r2SCAN+rVV10 and r2SCAN run on ZnSb2 (zinc antimonide) (space group No. 14) finished: electron Frohlich coupling = 0.052, electron polaron binding = 0.90 meV, electron polaron mass = 0.13 m_e, hole Frohlich coupling = 0.082, hole polaron binding = 1.5 meV, hole polaron mass = 0.23 m_e
r2SCAN run on Cu2ZnSiTe3S (space group Cm) finished: static dielectric constant = 12
r2SCAN with spin–orbit coupling run on CSi7 (space group No. 215) (remark: The undoped crystal's own electrons and holes change the coefficient by 10 μV/K or more up to 10²⁰ per cm³ at 300 K, up to 10²⁰ at 600 K and up to 10²⁰ at 900 K, and the second set's often at heavier doping and lower temperature too. Those values hang on the overlap, and on giving electrons and holes the same relaxation time. r2SCAN can close a real gap. HSE06 gives these bands a gap of 0.20 eV) finished: undoped Seebeck coefficient (300 K) = 39 μV/K, undoped Seebeck coefficient (600 K) = 50 μV/K, undoped Seebeck coefficient (900 K) = 53 μV/K
HSE06 with spin–orbit coupling run on Ba2TiO4 (barium titanium oxide) (space group No. 139), electron carriers finished: Seebeck coefficient at 900 K (doping 1e+18 per cm³) = -635 μV/K, Seebeck coefficient at 900 K (doping 1e+19 per cm³) = -437 μV/K, Seebeck coefficient at 900 K (doping 1e+20 per cm³) = -239 μV/K, Seebeck coefficient at 900 K (doping 1e+21 per cm³) = -61 μV/K
r2SCAN run on Ac2Zr2O7 (space group Fd-3m) finished: rms displacement along one axis at 298 K (Ac) = 0.078 Å, rms displacement along one axis at 298 K (Zr) = 0.061 Å, rms displacement along one axis at 298 K (O) = 0.081 Å
r2SCAN+rVV10 run on Ba2SrCaTe4 (barium strontium calcium telluride) (space group No. 10), evaluated at temperature T = 300 K finished: cubic forces at classical thermal displacements percent of harmonic = 20, four phonon percent of heat carrying phonons scattering = 11, tunnelling percent of conductivity = 3
r2SCAN run on D022 TaPd3 (space group I4/mmm) finished: resistivity at 300 K (a) = 8.9 μΩ cm, resistivity at 300 K (c) = 12 μΩ cm
r2SCAN run on Ba2F5O8Si2Y3 (space group No. 32) (remark: signs depend on the cell's orientation) finished: piezoelectric stress coefficient (e15) = 0.26 C/m², piezoelectric stress coefficient (e24) = 0.16 C/m², piezoelectric stress coefficient (e31) = 0.07 C/m², piezoelectric stress coefficient (e32) = -0.30 C/m², piezoelectric stress coefficient (e33) = 0.61 C/m²